Calculated properties

## AuCu3-type LuPt$_{3}$, at the r2SCAN equilibrium geometry
PBEsol + Boltzmann transport with a constant relaxation time results
remark: the same calculation in r2SCAN missed its lab check on Hall coefficients for a constant mean free path
ordinary weak-field Hall coefficient at 295 K (negative if electron-like): 2.55 ×10⁻¹⁰ m³/C

## Nb1 Rh1 (P2/m), r2SCAN-relaxed structure, b < a < c
HSE06 + Boltzmann transport with a constant relaxation time results
remark: the same calculation in r2SCAN missed its lab check on Hall coefficients for a constant mean free path; the lattice has imaginary phonons at 295 K in one or more functionals
ordinary weak-field Hall coefficient at 295 K (negative if electron-like) (averaged over directions): 1.21 ×10⁻¹⁰ m³/C